Computed values

hydrogenated amorphous silicon carbide (SiC:H) with 42% H (modelled as Si40C44H60), reaction Si-C + H2 → Si-H + H-C of one molecule with one Si-C bond, at one 1.94 Å bond picked for a low transition state, with the attacked Si bonded to 3 C and 1 Si, and the leaving C to 1 H and 3 Si at angles of 105°, 111° and 112° to the bond by transition-state theory on r2SCAN+rVV10 (remark: not checked against measurements; the glass is a bond-switching model; other bonds change too; no tunnelling or back reaction) -> log10 of the prefactor in s⁻¹ (including the zero-point term, 900 °C) 12.5
amorphous carbon-doped silicon oxide (SiCOH) with a methyl/Si molar ratio of unity (represented by Si22C22O33H66), reaction Si-CH3 + H2O → Si-OH + CH4 of one molecule with one Si-CH3 bond, single site chosen for a low-energy transition state: bond length 1.84 Å, Si under attack with 3 O and 1 C neighbors, departing C with 3 H and 1 Si neighbors and angles to the bond of 111°, 111° and 112° by transition-state theory on r2SCAN+rVV10 (remark: not checked against measurements; the glass is a bond-switching model; no tunnelling or back reaction) -> log10 of the prefactor in s⁻¹ (including the zero-point term, 900 °C) 12.2
carbon-doped oxide (SiCOH) with two CH3 for every three Si (amorphous Si27C18O45H54 model), reaction Si-CH3 + H2O → Si-OH + CH4 of one molecule with one Si-CH3 bond, at a typical Si–C linkage of 1.84 Å, target Si bonded to 3 O and 1 C, leaving C to 3 H and 1 Si, with Si–C–X angles of 110°, 111° and 111° by transition-state theory on r2SCAN+rVV10 (remark: not checked against measurements; the glass is a bond-switching model; no tunnelling or back reaction) -> log10 of the prefactor in s⁻¹ (including the zero-point term, 25 °C) 12.6, log10 of the rate constant in s⁻¹ (once the molecule is beside the bond, 400 °C) -4.2, log10 of the rate per bond in s⁻¹ (in equilibrium with the gas at 1 bar, 400 °C) -7.9, log10 of the prefactor in s⁻¹ (including the zero-point term, 400 °C) 11.4, log10 of the rate constant in s⁻¹ (once the molecule is beside the bond, 900 °C) 2.0, log10 of the rate per bond in s⁻¹ (in equilibrium with the gas at 1 bar, 900 °C) -2.5
amorphous SiO2 of low density, reaction Si-O + HF → Si-F + H-O of one molecule with one Si-O bond, at one 1.62 Å bond picked for a low transition state, with the attacked Si bonded to 4 O, and the leaving O to 2 Si at an angle of 129° to the bond by transition-state theory on r2SCAN+rVV10 (remark: not checked against measurements; the glass is a bond-switching model; the attacked bond doesn't fully break; no tunnelling or back reaction) -> log10 of the prefactor in s⁻¹ (including the zero-point term, 25 °C) 12.9, log10 of the rate constant in s⁻¹ (once the molecule is beside the bond, 400 °C) 6.7, log10 of the rate per bond in s⁻¹ (in equilibrium with the gas at 1 bar, 400 °C) 2.9, log10 of the prefactor in s⁻¹ (including the zero-point term, 400 °C) 12.0, log10 of the rate constant in s⁻¹ (once the molecule is beside the bond, 900 °C) 8.7, log10 of the rate per bond in s⁻¹ (in equilibrium with the gas at 1 bar, 900 °C) 4.1
silicon-rich amorphous SiN:H network in which H makes up 13% of the atoms (Si52N56H16 cell), reaction Si-H + H2O → Si-OH + H2 of one molecule with one Si-H bond, one representative scissile bond of 1.48 Å, first coordination shells: 1 H and 3 N around the attacked Si, 1 Si around the leaving H by transition-state theory on r2SCAN+rVV10 (remark: not checked against measurements; the glass is a bond-switching model; no tunnelling or back reaction) -> log10 of the prefactor in s⁻¹ (including the zero-point term, 25 °C) 13.2, log10 of the rate constant in s⁻¹ (once the molecule is beside the bond, 400 °C) -1.8, log10 of the rate per bond in s⁻¹ (in equilibrium with the gas at 1 bar, 400 °C) -4.1, log10 of the prefactor in s⁻¹ (including the zero-point term, 400 °C) 11.9, log10 of the rate constant in s⁻¹ (once the molecule is beside the bond, 900 °C) 3.6, log10 of the rate per bond in s⁻¹ (in equilibrium with the gas at 1 bar, 900 °C) -0.1
Si28B6P4O75 model of BPSG with three B and two P for every 14 Si, reaction Si-O + NH3 → Si-NH2 + H-O of one molecule with one Si-O bond, scission of a representative 1.64 Å bond, with 4 O around the attacked silicon and 2 Si subtending 128° at the leaving oxygen by transition-state theory on r2SCAN+rVV10 (remark: not checked against measurements; the glass is a bond-switching model; other bonds change too; includes the molecule's move from another atom, where it may react more easily; rough, as the saddle's unstable mode wasn't resolved; no tunnelling or back reaction) -> log10 of the prefactor in s⁻¹ (including the zero-point term, 25 °C) 15.0, log10 of the rate constant in s⁻¹ (once the molecule is beside the bond, 400 °C) -6.1, log10 of the prefactor in s⁻¹ (including the zero-point term, 400 °C) 13.8, log10 of the rate constant in s⁻¹ (once the molecule is beside the bond, 900 °C) 2.0, log10 of the prefactor in s⁻¹ (including the zero-point term, 900 °C) 13.4
amorphous SiOCN with 11% H (modelled as Si40O40N18C10H14), reaction Si-O + H2O → Si-OH + H-O of one molecule with one Si-O bond, at one 1.67 Å bond picked for a low product, with the attacked Si bonded to 3 O and 1 C, and the leaving O to 2 Si at an angle of 172° to the bond by transition-state theory on r2SCAN+rVV10 (remark: not checked against measurements; the glass is a bond-switching model; no tunnelling or back reaction) -> log10 of the prefactor in s⁻¹ (including the zero-point term, 25 °C) 12.3, log10 of the rate constant in s⁻¹ (once the molecule is beside the bond, 400 °C) -0.5, log10 of the rate per bond in s⁻¹ (in equilibrium with the gas at 1 bar, 400 °C) -2.9, log10 of the prefactor in s⁻¹ (including the zero-point term, 400 °C) 11.5, log10 of the rate constant in s⁻¹ (once the molecule is beside the bond, 900 °C) 4.3, log10 of the rate per bond in s⁻¹ (in equilibrium with the gas at 1 bar, 900 °C) 0.4
hydrogenated amorphous silicon carbonitride (SiCN:H) with 39% H (modelled as Si36N22C28H54), reaction Si-C + HBr → Si-Br + H-C of one molecule with one Si-C bond, at one 1.89 Å bond picked for a low transition state, with the attacked Si bonded to 1 H, 2 N and 1 C, and the leaving C to 1 H and 3 Si at angles of 99°, 112° and 124° to the bond by transition-state theory on r2SCAN+rVV10 (remark: not checked against measurements; the glass is a bond-switching model; the highest of 2 saddles; no tunnelling or back reaction) -> log10 of the prefactor in s⁻¹ (including the zero-point term, 900 °C) 12.8